Computed values

When the band of the umbrella of CH3 bonded to N (3 modes per cell) at the reacting site after the step Ge-H* + Hf(NEtMe)4 → Ge-Hf(NEtMe)3* + HNEtMe on Ge(100)-(2×1), with one H on each dimer atom (1.3 nm² cell) is calculated with r2SCAN+rVV10 (remark: the product may have lower forms), the harmonic wavenumber of the band's lowest mode is 1440 cm-1 and the harmonic wavenumber of the band's highest mode is 1448 cm-1.

When W(C₂H₅)F₃(a) → WF₃(a) + C₂H₅(a) on the tungsten (110) surface is calculated with r2SCAN+rVV10//rev-vdW-DF2 (remark: this method puts whole depositions too far uphill), the reaction energy (each species adsorbed separately) is -0.60 eV.

We ran transition-state theory on HSE06-D3(BJ)//r2SCAN+rVV10 on Ge2H6 adsorbed on a-Si₂N₂O surface with 1.7 NH₂ nm⁻², 3.4 OH nm⁻² and 3.4 NH nm⁻² (1.18 nm² periodic slab, gas held at 10 Pa) (remark: not checked against measurements; one patch of a glass that a learned potential made; the slab has a lower form) and found that its log10 of the equilibrium fractional coverage by the intact molecule, ignoring reactions (250 °C) is -6.9.

When the gas-phase reaction S(OiPr)2 → S(OH)(OiPr) + propene is calculated with PBE0-D3(BJ) (remark: not checked against measurements), the activation enthalpy at 298 K (one step) is 210.2 kJ/mol and the activation entropy at 298 K and 1 bar (one step) is 20 J/(mol K).

We ran r2SCAN+rVV10 on rescaled rev-vdW-DF2 geometries on Zn in place of one Si atom in the top plane of the Mo/Si-terminated tetragonal MoSi2(110) surface (remark: the same calculation in rev-vdW-DF2 missed its lab check on pure metals) and found that its substitution energy (Zn taken from solid Zn, Si returned to solid Si) is 0.26 eV and its segregation energy (from the like site 4.5 Å deep, negative if this site is favored) is -0.96 eV.

When CHCCH adsorbed on N-terminated ε-TaN(10-11) is calculated with RPBE//rev-vdW-DF2 (remark: the same calculation in rev-vdW-DF2 missed its lab check), the formation energy (against CH4(g) and H2(g)) is 3.64 eV.

When the aqueous conversion of [Ta(SO4)2(OH)(H2O)3] (dodecahedral, singlet, ligand bound by 4 sulfuryl O) to [Ta(SO4)2(OH)(H2O)4] (pentagonal bipyramidal, singlet, ligand bound by 2 sulfuryl O) (balanced by liquid water; ligand, in any protonation state: sulfate) is calculated with r2SCAN-D4/SMD//B3LYP-D4 with no outer waters (remark: not checked against measurements), the standard Gibbs energy change at 25 °C is 5.1 kJ/mol.

When the Co_3 cluster on a 1T-HfS₂ monolayer (lowest-energy structure found, unreacted with the surface) is calculated with DFT-PBEsol (remark: the same calculation in r2SCAN+rVV10 missed its lab check; rests on an intact structure that is metastable against reacting with the surface), the binding energy per atom against isolated adatoms (positive if bound) is -0.01 eV, the energy to detach one atom as an isolated adatom is 0.38 eV, the energy per atom relative to the bulk metal is 0.97 eV and the binding energy per atom against free atoms (positive if bound) is 4.85 eV.

When adsorbed H atom on Mo(111) is calculated with rev-vdW-DF2, the shortest bond from adsorbate H to surface Mo is 1.88 Å.

We ran r2SCAN-D4/SMD//B3LYP-D4 on aqueous Ge–Ge bond scission in the Ge model cluster GeH₂(GeH₃)–GeH₃ by HCl (3 more waters included explicitly, 1 mol dm⁻³ etchant with its components already associated, proceeds directly with no adduct) (remark: this method missed its lab check) and found that its Gibbs energy of the reactant complex relative to the separated reactants (25 °C) is 27.7 kJ/mol, its Gibbs energy of the transition state relative to the separated reactants (Ge-Cl forms, Ge-Ge breaks and 2 H transfers, 25 °C) is 143.5 kJ/mol and its Gibbs energy of the product complex relative to the separated reactants (25 °C) is 31.1 kJ/mol.

When an N atom (in C6H18HfN3; bonded to 2 C and Hf; accepting an H bond from N; one of 3 alike) of the adsorbed product of the step N-H* + HfCp(NMe2)3 → N-Hf(NMe2)3* + CpH on (0001)-oriented β-Si₃N₄ with surface concentrations of 6.0 × 10¹⁴ NH₂/cm² and 6.0 × 10¹⁴ NH/cm² (surface coverage 0.67 nm⁻²) is calculated with PBEsol ΔSCF on r2SCAN+rVV10 geometries (remark: not checked against measurements; the product may have lower forms), the core-level N 1s binding-energy shift (relative to N bonded to 2 C and Hf in gaseous HfCp(NMe2)3) is -1.67 eV.

We ran r2SCAN+rVV10 with spin–orbit coupling on substitutional chlorine on the inner nitrogen sublattice of a free-standing MoSi₂N₄ monolayer (remark: such values missed their lab check) and found that its transition level above valence band (+1/0) is 0.57 eV, its transition level below conduction band (+1/0) is 1.33 eV and its transition level relative to the vacuum level (+1/0) is -4.90 eV.